First-principles data

r²SCAN ΔSCF gives Ag on Hf's site in monoclinic HfO2 (P21/c) (charge -1, atom: Ag with 4 O at 1.96 to 2.04 Å, part of the defect) (remark: such values missed their lab check, which had only other elements) an initial-state part of the Ag 3d shift (relative to Ag on Hf's site at charge -3) of 6.18 eV.